DFT results

F occupying the oxygen site in amorphous 1:2:1 In-Ga-Zn oxide, at an O site originally bonded to Ga at 1.85 Å, Zn at 1.94 Å, In at 2.27 Å, Fermi level at the conduction band minimum, against ½F2 and ½O2 / r2SCAN (remark: a learned potential made the glass; not checked against measurements; one site in one model) / formation energy in charge state +1: -1.13 eV
CHCHCHCCCHO adsorbed on the Ir(211) surface / optB88-vdW//rev-vdW-DF2 (remark: the same calculation in rev-vdW-DF2 missed its lab check) / formation energy (gas-phase references: CH₄, H₂O, H₂): 5.79 eV